Simulation summary

- monoclinic Hf2Pt2S3Se5 [Cm], 2D sheet, 2-layer: HSE06+D3 (remark: doubtful) ionisation energy 5.93 eV